Relaxed structures from a DFT study of F on O's site next to Sn on Si's site in SiO2 (P3221)

They can include metastable forms and reference structures, such as a clean host or a free molecule. Learned potentials proposed many of the starting structures, and made any amorphous part.

A periodic cell (FO95Si47Sn, charge -1), relaxed in HSE06:
144
Lattice="-12.2981 4.2602 0 -2.4596 -12.7805 0 7.3788 4.2602 10.8321" pbc="T T T"
Si -8.569 -6.244 0.012
Si -6.033 -1.994 0.029
Si -8.52 2.247 0.014
Si -11.038 -1.955 0.058
Si -1.218 -2.122 0.161
O -2.162 -6.334 0.343
O -12.068 -5.95 0.639
O -4.64 -10.259 0.663
O -7.122 -6.02 0.679
O -4.596 -1.786 0.715
O -9.568 -1.702 0.671
O -7.075 2.442 0.698
O -12.049 2.462 0.708
O -2.201 -11.059 1.134
O -4.649 -6.764 1.11
O -9.604 -6.724 1.148
O -7.097 -2.47 1.139
O -4.618 1.705 1.099
O -9.557 1.793 1.134
O -12.043 -2.466 1.202
O -2.186 -2.726 1.29
Si -1.293 -6.588 1.69
Si -3.642 -10.809 1.807
Si -11.061 -6.469 1.786
Si -6.087 -6.55 1.797
Si -8.546 -2.231 1.794
Si -11.015 1.911 1.844
Si -6.041 1.927 1.818
Si -3.616 -2.321 1.896
O -1.704 -8.029 2.339
O -6.572 -7.96 2.408
O -11.573 -7.856 2.413
O -9.062 -3.638 2.383
O -11.448 0.518 2.42
O -1.719 0.601 2.448
O -4.253 -3.661 2.498
O -6.514 0.546 2.504
O -1.576 -5.43 2.715
O -10.975 -5.347 2.943
O -3.555 -9.727 2.997
O -6.03 -5.48 3.001
O -8.436 -1.16 2.991
O -3.531 -1.167 3.025
O 1.388 -1.172 2.969
O -5.937 3.044 2.976
Si -7.485 -8.568 3.592
Si -2.593 -8.566 3.564
Si -9.972 -4.251 3.561
Si -2.631 0.016 3.645
Si -9.993 4.243 3.583
Si -5.121 -4.325 3.661
Si -7.493 -0.04 3.653
Sn -0.221 -4.576 3.942
O -8.428 -7.427 4.21
O -3.526 -7.426 4.215
O -10.83 -3.065 4.248
O -1.358 -2.92 4.213
O -3.601 1.169 4.233
O -6.054 -3.195 4.329
O 1.394 1.115 4.281
O -8.384 1.152 4.255
O -9.006 -4.948 4.64
O -1.65 -9.155 4.738
O -8.992 3.656 4.706
O -4.188 -4.949 4.812
O -4.105 3.652 4.789
O -6.644 -0.708 4.858
O -1.709 -0.445 4.883
Si -8.505 -6.293 5.349
Si -3.633 -6.339 5.395
Si -1.205 -1.9 5.404
Si -8.506 2.286 5.392
Si -3.623 2.254 5.427
Si 1.317 2.256 5.413
F 2.169 -4.982 5.479
Si -6.035 -2.065 5.477
Si 1.577 -6.452 5.605
O -7.076 -6.028 6.046
O -4.551 -1.768 6.027
O 0.314 -1.757 5.967
O -2.197 -6.068 6.067
O -7.064 2.537 6.061
O -2.17 2.488 6.077
O 2.757 2.541 6.08
O -9.489 -2.863 6.389
O -4.642 -6.882 6.533
O -7.075 6.004 6.488
O 0.311 -6.644 6.566
O 2.767 -2.422 6.552
O -4.632 1.766 6.591
O 0.302 1.767 6.568
O -6.89 -2.618 6.729
O -2.083 -2.333 6.707
Si -6.064 -6.535 7.203
Si -1.144 -6.476 7.212
Si 1.293 -2.195 7.162
Si -6.088 2.022 7.234
Si -1.144 2.016 7.227
Si 3.817 2.058 7.196
Si -3.578 -2.186 7.252
Si -8.328 -2.596 7.443
O -1.595 -7.862 7.895
O -4.062 -3.58 7.889
O 0.784 -3.546 7.879
O -6.645 0.655 7.874
O -1.679 0.669 7.918
O 3.293 0.71 7.896
O -4.182 4.919 7.898
O 3.801 -5.445 8.204
O -5.89 -5.396 8.325
O -1.098 -5.325 8.337
O 1.349 -1.026 8.276
O 4.01 3.22 8.291
O -3.616 -1.047 8.399
O -6.019 3.144 8.384
O -1.022 3.155 8.362
O -8.514 -3.808 8.482
Si -7.627 -0.05 8.942
Si -4.989 -4.258 9.017
Si -0.148 -4.214 9.009
Si 2.327 0.029 8.99
Si -0.083 4.275 9.032
Si -2.638 0.052 9.057
Si -5.106 4.285 9.057
Si 2.433 -8.577 9.208
O 1.471 -7.348 9.618
O 3.611 -3.259 9.553
O -5.946 -3.158 9.691
O -1.092 -3.109 9.699
O 1.423 1.148 9.704
O -3.555 1.186 9.726
O -6.055 5.408 9.712
O -1.036 5.391 9.683
O -6.721 -0.7 10.108
O 3.238 -0.708 10.093
O -4.044 -4.886 10.16
O 0.769 -4.89 10.154
O -1.696 -0.608 10.189
O 0.858 3.645 10.182
O -4.166 3.668 10.204
O 5.428 3.495 10.535
Si 3.692 -2.124 10.703
Si 1.311 -6.261 10.801
Si -6.122 -2.017 10.811

A periodic cell (FO95Si47Sn, net moment 1 μB), relaxed in HSE06:
144
Lattice="-12.2981 4.2602 0 -2.4596 -12.7805 0 7.3788 4.2602 10.8321" pbc="T T T"
Si -6.057 -10.542 0.02
Si -13.464 -6.266 0.004
Si -8.532 -6.287 0.04
Si -1.18 -2.064 0.013
Si -6.024 -2.016 0.01
Si -8.471 2.316 0.065
O -4.597 -10.279 0.637
O -2.155 -6.074 0.64
O -12.001 -6.016 0.624
O -9.492 -1.68 0.562
O -4.576 -1.74 0.644
O -11.983 2.414 0.575
O -7.087 -6.047 0.7
O -7.025 2.535 0.712
O -4.622 -6.767 1.148
O -7.065 -2.491 1.146
O -11.93 -2.425 1.098
O -2.155 -11.034 1.176
O -9.552 -6.768 1.191
O -9.512 1.794 1.176
O -4.578 1.773 1.217
O -2.127 -2.425 1.266
Si -3.605 -10.75 1.816
Si -11.017 -6.504 1.799
Si -6.051 -6.525 1.84
Si -1.087 -6.538 1.755
Si -8.534 -2.214 1.752
Si -3.608 -2.205 1.845
Si -10.993 2.005 1.78
Si -6.026 2.021 1.87
O -1.458 -7.998 2.333
O -9.114 -3.579 2.38
O -4.169 -3.582 2.441
O -11.483 0.626 2.446
O -11.538 -7.872 2.467
O -6.545 -7.9 2.518
O -6.555 0.639 2.498
O -1.703 0.695 2.513
O -3.496 -9.581 2.92
O -10.968 -5.357 2.928
O -1.034 -5.426 2.928
O -8.457 -1.108 2.92
O 1.328 -1.103 2.91
O -5.965 -5.396 2.986
O -3.581 -1.078 2.996
O -5.978 3.145 3.02
Si -2.476 -8.476 3.49
Si -10.039 -4.202 3.546
Si -0.139 -4.261 3.586
Si -5.06 -4.225 3.618
Si -7.527 0.004 3.619
Si -10.032 4.272 3.598
Si -7.497 -8.502 3.671
Si -2.624 0.034 3.659
O -3.257 -7.156 3.939
O -10.965 -3.067 4.207
O -1.091 -3.126 4.217
O -8.475 1.141 4.248
O -8.426 -7.341 4.288
O -6.031 -3.127 4.279
O 1.335 1.152 4.252
O -3.551 1.136 4.371
O -1.664 -9.1 4.738
O -9.115 -4.833 4.703
O -4.051 -4.788 4.736
O 0.776 -4.848 4.777
O -6.634 -0.641 4.792
O -1.672 -0.631 4.774
O -9.117 3.622 4.757
O -4.156 3.624 4.84
Si -3.559 -6.24 5.231
Si -8.598 -6.187 5.387
Si 1.281 -6.242 5.399
Si -6.113 -2.017 5.447
Si -1.174 -2.027 5.396
Si -8.579 2.252 5.41
Si 1.279 2.292 5.391
Si -3.684 2.254 5.523
O -4.714 -6.999 6.011
F -7.2 -5.817 6.002
O -2.22 -6.009 6.105
O -9.566 -1.777 6.057
O -4.663 -1.773 6.097
O 0.269 -1.788 6.064
O -7.14 2.503 6.088
O 2.727 2.507 6.053
O -2.259 2.525 6.226
O 0.267 -6.749 6.545
O -2.19 -2.535 6.536
O 0.261 1.83 6.55
O -7.125 -2.517 6.598
O 2.719 -2.525 6.562
O -7.113 6.101 6.56
O -4.717 1.748 6.654
Si -1.173 -6.504 7.214
Si -8.587 -2.305 7.229
Si -3.622 -2.274 7.222
Si 1.277 -2.27 7.224
Si 3.727 2.012 7.214
Si -6.199 1.911 7.259
Si -1.153 2.016 7.277
O -4.666 4.684 7.678
O 3.17 -7.954 7.832
O -6.727 0.479 7.775
O 3.244 0.607 7.835
Sn -2.934 5.589 7.813
O -1.663 -7.896 7.868
O -4.115 -3.635 7.91
O 0.77 -3.642 7.89
O -1.576 0.609 7.921
O 3.746 -5.495 8.438
O -1.089 -5.408 8.392
O -3.495 -1.132 8.355
O 1.369 -1.136 8.369
O -1.047 3.142 8.445
O 3.763 3.1 8.403
O -5.956 -5.431 8.486
O -6.245 2.872 8.564
Si 2.285 -8.568 9.031
Si -0.151 -4.277 9.049
Si -7.598 -0.076 9.019
Si -2.559 -0.021 9.035
Si 2.332 -0.019 9.013
Si -5.323 4.113 9.024
Si -5.045 -4.264 9.072
Si -0.065 4.263 9.071
O -3.489 1.14 9.642
O 1.381 -7.43 9.723
O 3.8 -3.173 9.669
O -6 -3.129 9.694
O -1.079 -3.147 9.716
O 1.421 1.13 9.681
O -0.976 5.427 9.743
O 6.117 0.976 9.794
O -4.141 3.634 10.047
O 5.71 3.557 10.142
O 0.786 -4.919 10.19
O -4.051 -4.836 10.23
O 3.268 -0.659 10.156
O -6.622 -0.644 10.17
O -1.664 -0.65 10.216
O 0.87 3.642 10.205
Si 3.769 -2.04 10.817
Si -3.569 2.302 10.752

A periodic cell (FO95Si47Sn, charge +1), relaxed in HSE06:
144
Lattice="-12.2981 4.2602 0 -2.4596 -12.7805 0 7.3788 4.2602 10.8321" pbc="T T T"
Si -8.457 -6.264 0.011
Si -8.565 2.243 0.009
O -6.998 -5.986 0.627
O -2.225 -5.995 0.612
O -4.671 -1.797 0.637
O -12.048 2.477 0.636
O -4.647 -10.29 0.682
O -11.625 -5.809 0.721
Sn -13.443 -5.33 0.723
O -7.119 2.48 0.662
O -9.656 -1.773 0.758
O -12.113 -2.699 1.032
O -7.149 -2.483 1.121
O -9.587 1.714 1.137
O -4.646 1.767 1.147
O -9.357 -6.836 1.235
O -4.599 -6.747 1.199
O -2.212 -2.531 1.152
O -2.226 -10.996 1.399
Si -1.204 -6.526 1.714
Si -6.066 -6.515 1.832
Si -8.563 -2.259 1.844
Si -3.671 -2.298 1.796
Si -11.037 1.977 1.784
Si -6.095 1.997 1.809
Si -3.75 -10.802 1.911
Si -10.785 -6.552 1.9
O -1.741 -8.073 2.223
O -11.527 -7.893 2.377
O -6.594 -7.904 2.441
O 0.726 -3.663 2.431
O -9.026 -3.658 2.495
O -4.175 -3.681 2.451
O -6.59 0.613 2.461
O -1.784 0.589 2.504
O 1.351 -1.14 2.917
O -3.707 -9.631 3.044
O -1.039 -5.544 2.956
O -6.018 -5.427 3.021
O -3.622 -1.196 2.973
O -8.459 -1.142 3
O -6.017 3.127 2.956
O -10.747 -5.527 3.145
Si -10.011 4.269 3.54
Si -7.526 -8.53 3.604
Si -2.671 -8.547 3.598
Si -5.094 -4.265 3.643
Si -0.148 -4.332 3.603
Si -7.516 0.002 3.63
Si -9.875 -4.29 3.707
Si -2.694 -0.082 3.657
O -3.42 -7.267 4.165
O 1.37 1.166 4.186
O -8.444 -7.382 4.264
O -10.871 -3.184 4.316
O -1.124 -3.243 4.266
O -6.02 -3.122 4.289
O -3.603 1.059 4.326
O -8.443 1.154 4.266
O -1.63 -9.133 4.657
O 0.816 -4.94 4.733
O -4.115 3.606 4.737
O -9.09 3.668 4.705
O -4.15 -4.863 4.811
O -1.717 -0.728 4.759
O -6.577 -0.617 4.784
O -8.902 -4.848 4.858
Si 1.338 -6.288 5.44
Si -3.579 -6.233 5.418
Si -1.166 -2.094 5.406
Si -6.064 -1.99 5.442
Si -3.642 2.232 5.429
Si -8.529 2.322 5.374
Si 1.324 2.266 5.362
Si -8.487 -6.288 5.45
O 0.301 -1.827 6.008
O 2.768 2.507 6.018
O -7.07 2.688 5.955
O -7.03 -6.123 6.099
O -2.135 -5.988 6.07
O -9.52 -1.751 6.099
O -4.596 -1.769 6.068
O -2.187 2.459 6.076
O -4.571 -6.843 6.537
O 0.296 1.815 6.51
O 0.313 -6.76 6.588
O -2.147 -2.572 6.59
O -7.052 -2.455 6.632
O 2.79 -2.423 6.564
O -4.67 1.796 6.589
O -7.078 6.021 6.577
Si -6.146 2.104 7.137
Si -6.009 -6.605 7.237
Si -1.135 -6.496 7.233
Si -3.59 -2.263 7.227
Si 1.32 -2.239 7.192
Si -1.14 2.003 7.214
Si 3.76 2.023 7.201
Si -8.515 -2.238 7.265
O -6.849 0.748 7.637
O -1.677 -7.871 7.863
O -9.016 -3.622 7.909
O -4.133 -3.619 7.904
O 0.844 -3.625 7.863
O -1.576 0.604 7.882
O 3.222 0.661 7.865
O -4.069 4.819 7.931
O 1.34 -1.094 8.331
O 3.824 3.164 8.337
O -5.933 -5.458 8.373
O -1.05 -5.372 8.382
O 3.829 -5.387 8.443
O -3.479 -1.132 8.366
O -6.053 3.142 8.368
O -1.072 3.133 8.363
Si -7.639 0.166 8.903
Si 2.302 -8.507 9.026
Si -5.039 -4.304 9.025
Si -0.102 -4.238 9.017
Si -2.531 -0.016 9.023
Si 2.252 0.051 8.999
Si -5.093 4.244 9.04
Si -0.157 4.286 9.015
F -5.999 -3.194 9.643
O 3.685 -3.024 9.612
O -3.468 1.148 9.627
O 1.303 1.192 9.619
O -1.109 5.426 9.642
O 1.369 -7.363 9.665
O -1.032 -3.094 9.661
O -6.023 5.402 9.652
O -6.472 -0.175 9.967
O -4.159 -4.87 10.236
O 0.813 -4.862 10.189
O -1.655 -0.634 10.229
O 3.15 -0.55 10.207
O -4.239 3.583 10.245
O 5.652 3.625 10.203
O 0.76 3.681 10.195
Si 1.284 -6.256 10.83
Si 3.672 -1.94 10.807
Si -3.646 2.206 10.813
Si 6.173 2.241 10.829
Si 1.252 2.278 10.812

A periodic cell (FO95Si47Sn, charge +1), relaxed in HSE06:
144
Lattice="-12.2981 4.2602 0 -2.4596 -12.7805 0 7.3788 4.2602 10.8321" pbc="T T T"
Si -8.535 -6.222 0.03
Si -11.018 -2.036 0.037
Si -13.462 -6.134 0.092
O -7.082 2.269 0.525
O -4.634 -10.283 0.642
O -2.164 -6.033 0.64
O -9.563 -1.73 0.649
O -4.698 -1.69 0.632
O -12.083 2.436 0.636
O -7.096 -5.977 0.704
O -12.016 -5.888 0.746
O -9.616 1.733 1.036
O -2.263 -2.554 1.078
O -7.123 -2.499 1.114
O -4.617 1.719 1.143
O -2.176 -10.969 1.204
O -9.566 -6.729 1.161
O -4.633 -6.74 1.155
O -11.983 -2.591 1.187
Si -3.65 -10.767 1.822
Si -1.153 -6.575 1.78
Si -10.999 -6.483 1.847
Si -6.075 -6.519 1.831
Si -8.557 -2.255 1.799
Si -3.689 -2.262 1.763
Si -6.078 1.935 1.766
Si -11.047 1.967 1.773
O -1.631 -8.008 2.336
O -11.543 -7.884 2.426
O -6.598 -7.917 2.438
O -9.075 -3.639 2.434
O -4.231 -3.631 2.416
O -11.508 0.582 2.439
O -6.574 0.589 2.481
O -1.708 0.634 2.463
O -6.079 3.15 2.825
O -3.55 -1.172 2.934
O 1.383 -1.159 2.905
O -3.595 -9.642 2.979
O -5.989 -5.452 3.041
O -1.057 -5.473 2.961
O -8.461 -1.153 2.967
O -10.877 -5.435 3.065
Si -7.568 -8.561 3.549
Si -2.57 -8.534 3.53
Si -9.941 -4.264 3.641
Si -5.075 -4.267 3.634
Si -0.135 -4.315 3.603
Si -7.527 -0.025 3.632
Si -2.631 -0.038 3.602
Si -10.006 4.248 3.58
O -3.375 -7.249 4.056
O -8.472 -7.416 4.24
O -1.072 -3.173 4.244
O -8.469 1.124 4.247
O 1.342 1.107 4.243
O -6.018 -3.158 4.317
O -10.86 -3.145 4.329
O -3.614 1.042 4.277
O -1.664 -9.142 4.718
O -1.68 -0.669 4.741
O -4.231 3.535 4.709
O -9.064 3.623 4.73
O -8.942 -4.879 4.758
O 0.822 -4.904 4.759
O -4.084 -4.849 4.781
O -6.608 -0.65 4.795
Si -3.419 -6.221 5.283
Si -8.548 -6.299 5.383
Si 1.38 -6.245 5.445
Si -1.151 -2.042 5.391
Si -3.7 2.189 5.402
Si -8.552 2.252 5.397
Si 1.298 2.256 5.374
Si -6.071 -2.015 5.456
F -7.1 -6.132 6.04
O -1.979 -5.94 5.952
O 0.294 -1.774 6.045
O -7.098 2.49 6.049
O -2.232 2.459 6.01
O 2.754 2.471 6.022
O -4.602 -1.759 6.061
O -9.462 -1.713 6.071
O -4.282 -7.004 6.398
O 0.406 -6.716 6.649
O -2.15 -2.531 6.561
O 2.749 -2.484 6.567
O -4.674 1.732 6.606
O 0.276 1.829 6.55
O -7.073 6.042 6.565
O -7.04 -2.492 6.654
Si -1.073 -6.432 7.195
Si -3.587 -2.235 7.214
Si 1.301 -2.233 7.218
Si -6.147 1.927 7.223
Si -1.192 2.041 7.156
Si 3.755 2.005 7.197
Si -8.513 -2.258 7.26
O -9.064 -3.656 7.835
O -6.679 0.53 7.815
O -1.653 -7.792 7.862
O -4.12 -3.595 7.91
O 0.806 -3.604 7.898
O 3.266 0.626 7.859
O -1.629 0.701 7.913
O -4.199 4.485 7.894
Sn -2.886 5.831 7.925
O -1.172 3.285 8.223
O 3.796 3.14 8.339
O -1.1 -5.322 8.36
O -3.488 -1.1 8.353
O 1.364 -1.093 8.359
O 3.808 -5.457 8.477
O -6.159 2.965 8.472
O -5.983 -5.309 8.633
Si -0.16 4.309 8.931
Si 2.292 -8.523 8.993
Si -0.142 -4.216 9.044
Si -7.577 -0.001 9.049
Si -2.58 0.037 9.033
Si 2.31 0.03 9.015
Si -5.015 -4.11 9.14
Si -5.217 4.092 9.102
O -1.272 5.513 9.44
O 1.372 -7.379 9.65
O 3.795 -3.088 9.648
O 1.379 1.208 9.616
O -6.049 5.365 9.612
O -1.067 -3.08 9.703
O -3.539 1.17 9.658
O -5.941 -2.977 9.754
O 5.672 3.605 10.146
O 0.756 -4.891 10.198
O -1.666 -0.582 10.205
O 3.22 -0.594 10.194
O -6.623 -0.523 10.244
O 0.629 3.672 10.163
O -4.025 -4.768 10.252
O -4.276 3.599 10.314
Si 1.3 -6.272 10.818
Si 3.747 -1.983 10.826
Si 6.151 2.215 10.789
Si 1.246 2.293 10.798
Si -1.191 6.561 10.806

A periodic cell (FO95Si47Sn, net moment 1 μB), relaxed in HSE06:
144
Lattice="-12.2981 4.2602 0 -2.4596 -12.7805 0 7.3788 4.2602 10.8321" pbc="T T T"
Si -13.475 -6.277 0.006
Si -8.542 -6.266 0.013
Si -6.025 -1.996 0.025
Si -8.498 2.256 0.001
Si -1.172 -2.057 0.105
Si -11.012 -1.952 0.083
O -2.152 -6.369 0.31
O -4.621 -10.301 0.639
O -12.027 -6.004 0.653
O -7.09 -6.038 0.668
O -4.58 -1.758 0.695
O -9.554 -1.716 0.722
O -11.998 2.502 0.668
O -7.063 2.468 0.694
O -4.623 -6.788 1.129
O -4.612 1.714 1.099
O -9.526 1.752 1.123
O -2.177 -11.063 1.158
O -9.562 -6.758 1.16
O -7.071 -2.476 1.153
O -12.034 -2.431 1.24
O -2.138 -2.591 1.281
Si -1.301 -6.648 1.649
Si -3.632 -10.823 1.802
Si -11.016 -6.512 1.801
Si -6.064 -6.545 1.805
Si -8.511 -2.245 1.828
Si -10.977 1.948 1.799
Si -6.032 1.957 1.822
Si -3.597 -2.261 1.881
O -1.689 -8.049 2.357
O -11.533 -7.889 2.445
O -9.026 -3.645 2.443
O -11.472 0.544 2.366
O -6.56 -7.931 2.454
O -4.171 -3.634 2.479
O -6.516 0.579 2.511
O -1.699 0.587 2.456
O -1.674 -5.458 2.652
O -3.572 -9.727 2.983
O -10.934 -5.38 2.951
O -5.983 -5.439 2.976
O -8.403 -1.169 3.021
O 1.416 -1.197 2.97
O -3.541 -1.133 3.036
O -5.937 3.078 2.976
Si -2.6 -8.592 3.573
Si -7.501 -8.532 3.617
Si -9.969 -4.268 3.586
Si -5.054 -4.303 3.635
Si -9.973 4.223 3.604
Sn -0.423 -4.407 3.705
Si -7.459 -0.038 3.669
Si -2.638 0.051 3.654
O -8.453 -7.379 4.216
O -3.513 -7.439 4.229
O -10.892 -3.088 4.232
O -1.435 -2.84 4.247
O -3.596 1.221 4.217
O -5.98 -3.176 4.316
O -8.388 1.111 4.3
O 1.383 1.077 4.283
O -1.652 -9.189 4.734
O -8.997 3.624 4.74
O -9.061 -4.905 4.755
O -4.106 -4.939 4.772
O -4.146 3.682 4.833
O -6.581 -0.694 4.859
O -1.729 -0.403 4.916
F 1.552 -4.884 5.124
Si -8.521 -6.283 5.394
Si -3.597 -6.331 5.392
Si 1.305 2.22 5.415
Si -8.503 2.258 5.425
Si -3.632 2.28 5.437
Si 1.553 -6.433 5.54
Si -5.97 -2.054 5.469
Si -1.216 -1.831 5.47
O -2.128 -6.081 6.026
O -4.49 -1.759 6.03
O 0.325 -1.767 5.956
O -7.071 -6.039 6.053
O -9.297 -2.325 6.137
O -7.069 2.518 6.101
O -2.176 2.505 6.083
O 2.754 2.493 6.068
O -4.608 -6.82 6.548
O -7.073 5.996 6.543
O 0.358 -6.687 6.562
O 2.757 -2.471 6.568
O -4.625 1.747 6.594
O 0.286 1.747 6.572
O -6.815 -2.618 6.729
O -2.057 -2.313 6.765
Si -6.049 -6.521 7.211
Si -1.116 -6.513 7.207
Si 1.288 -2.219 7.173
Si -1.158 2.016 7.233
Si 3.785 2 7.207
Si -3.569 -2.179 7.291
Si -6.07 2.009 7.258
Si -8.283 -2.521 7.36
O 0.765 -3.587 7.845
O -1.58 -7.9 7.868
O -4.056 -3.579 7.91
O -6.619 0.643 7.911
O 3.266 0.633 7.869
O -1.697 0.671 7.929
O -4.134 4.921 7.913
O -8.734 -3.853 8.125
O 3.896 -5.517 8.335
O -5.914 -5.374 8.333
O -1.075 -5.369 8.335
O 1.321 -1.068 8.303
O 3.895 3.14 8.342
O -3.624 -1.047 8.438
O -5.977 3.139 8.399
O -1.03 3.155 8.368
Si -5.008 -4.245 9.029
Si -0.142 -4.239 9.008
Si -7.572 -0.057 9.006
Si 2.31 -0.004 8.997
Si -0.076 4.269 9.023
Si 2.375 -8.587 9.112
Si -2.631 0.046 9.086
Si -5.065 4.283 9.064
O 1.45 -7.359 9.594
O 3.612 -3.289 9.559
O -5.979 -3.138 9.683
O -1.081 -3.13 9.693
O 1.432 1.136 9.708
O -6.025 5.4 9.722
O -1.001 5.42 9.654
O -3.544 1.173 9.773
O 0.793 -4.898 10.146
O 3.229 -0.731 10.1
O -4.079 -4.878 10.185
O -6.653 -0.651 10.193
O -1.677 -0.626 10.2
O 0.852 3.638 10.181
O -4.131 3.671 10.224
O 5.555 3.567 10.396
Si 3.685 -2.149 10.7
Si 1.319 -6.277 10.79

A periodic cell (FO95Si47Sn, charge -1), relaxed in HSE06:
144
Lattice="-12.2981 4.2602 0 -2.4596 -12.7805 0 7.3788 4.2602 10.8321" pbc="T T T"
Si -6.064 -10.553 0.027
Si -8.529 -6.325 0.037
Si -8.438 2.328 0.125
O -4.594 -10.28 0.62
O -11.995 -6.099 0.559
O -2.135 -6.104 0.632
O -9.476 -1.688 0.558
O -4.52 -1.654 0.586
O -11.95 2.448 0.592
O -7.082 -6.086 0.689
O -7.01 2.648 0.796
O -2.152 -11.064 1.139
O -4.607 -6.76 1.13
O -11.908 -2.42 1.074
O -9.541 -6.804 1.196
O -7.022 -2.42 1.16
O -2.091 -2.412 1.243
O -4.569 1.813 1.252
O -9.478 1.872 1.274
Si -1.058 -6.539 1.747
Si -8.505 -2.183 1.75
Si -3.589 -10.749 1.791
Si -11.019 -6.519 1.764
Si -6.028 -6.517 1.834
Si -3.579 -2.161 1.786
Si -10.981 2.047 1.81
Si -6.008 2.093 1.923
O -4.234 -3.525 2.295
O -1.419 -7.987 2.363
O -9.069 -3.547 2.401
O -11.529 -7.857 2.496
O -6.489 -7.886 2.539
O -11.475 0.661 2.463
O -6.547 0.705 2.533
O -1.69 0.708 2.511
O -10.99 -5.304 2.818
O -3.462 -9.573 2.882
O -5.949 -5.356 2.944
O -1.022 -5.404 2.896
O -8.452 -1.06 2.907
O 1.298 -1.065 2.949
O -3.551 -1.076 2.981
O -5.92 3.193 3.096
Si -2.473 -8.46 3.493
Si -10.066 -4.183 3.503
Si -5.03 -4.172 3.534
Si -0.149 -4.238 3.577
Si -7.523 0.037 3.627
Si -10.035 4.294 3.62
Si -7.409 -8.464 3.732
Si -2.605 0.039 3.657
O -3.274 -7.156 3.924
O -11.007 -3.047 4.148
O -6.002 -3.107 4.25
O -1.106 -3.113 4.215
O -8.478 1.154 4.282
O 1.346 1.189 4.259
O -8.286 -7.281 4.367
O -3.526 1.132 4.385
O -3.887 -4.676 4.537
O -9.225 -4.857 4.686
O -1.71 -9.094 4.768
O 0.747 -4.837 4.776
O -6.628 -0.633 4.784
O -1.656 -0.626 4.773
O -9.126 3.637 4.78
O -4.049 3.624 4.858
Si -3.675 -6.164 5.145
Si 1.201 -6.26 5.373
Si -8.612 -6.136 5.44
Si -6.127 -2.021 5.433
Si -1.191 -2.028 5.405
Si -8.581 2.271 5.437
Si 1.259 2.307 5.416
Si -3.645 2.242 5.551
O -5.033 -6.657 5.753
O -2.391 -6.037 6.136
O -9.66 -1.812 6.066
O -4.702 -1.781 6.134
O 0.252 -1.799 6.081
O -7.146 2.529 6.111
O 2.697 2.556 6.084
F -7.354 -5.566 6.155
O -2.231 2.476 6.285
O 0.129 -6.775 6.458
O -7.19 -2.527 6.532
O -2.22 -2.53 6.533
O -7.17 6.061 6.535
O 2.711 -2.511 6.583
O -4.719 1.738 6.638
O 0.265 1.776 6.562
Si -1.291 -6.531 7.185
Si -8.634 -2.32 7.201
Si -3.654 -2.314 7.241
Si 1.261 -2.282 7.238
Si 3.698 2.006 7.221
Si -6.186 1.936 7.271
Si -1.131 1.94 7.334
O -4.636 4.714 7.613
Sn -2.724 5.438 7.65
O 3.13 -7.956 7.832
O -6.723 0.496 7.765
O 3.183 0.599 7.813
O -1.74 -7.918 7.865
O -4.135 -3.689 7.892
O 0.759 -3.667 7.878
O -1.58 0.502 7.898
O 3.736 -5.492 8.39
O -1.118 -5.426 8.354
O -3.521 -1.186 8.392
O 1.347 -1.164 8.399
O 3.773 3.063 8.433
O -5.886 -5.602 8.501
O -6.201 2.89 8.572
O -0.963 2.952 8.578
Si 2.282 -8.587 9.048
Si -5.052 -4.392 9.043
Si -0.174 -4.313 9.024
Si -7.584 -0.104 8.991
Si -2.567 -0.071 9.041
Si 2.327 -0.044 9.021
Si -5.248 4.157 8.956
Si -0.112 4.234 9.095
O -3.463 1.123 9.632
O -6.018 -3.239 9.661
O -1.084 -3.174 9.702
O 3.821 -3.221 9.682
O 1.442 1.083 9.747
O 1.371 -7.463 9.755
O -6.119 5.246 9.782
O -4.099 3.634 10.009
O -0.9 5.338 9.961
O -6.602 -0.725 10.106
O 3.316 -0.693 10.109
O 0.957 3.644 10.143
O 5.744 3.568 10.138
O 0.77 -4.953 10.161
O -4.012 -4.857 10.223
O -1.672 -0.685 10.232
Si -3.545 2.309 10.723
Si -6.081 -2.095 10.774
Si 3.797 -2.062 10.801
Si 6.252 2.202 10.824
Si 1.397 2.276 10.83
